First-principles data

Within r²SCAN+D3(BJ), a free-standing 2D crystal of Ga6Te2SSe3 (remark: doubtful: the cell and its end members may not have kept one structure) is found to have an energy of mixing from Ga2TeSe and Ga2SSe as such sheets of -10.34 meV/atom.